| Compound | Space group | Method | Result |
|---|---|---|---|
| InAsTe3 | P21/m, no. 11 | r²SCAN+rVV10 | mean atomic volume 30.1 Å³/atom |
| K2SnO3 | Pnma, no. 62 | r²SCAN | bulk modulus K 52 GPa |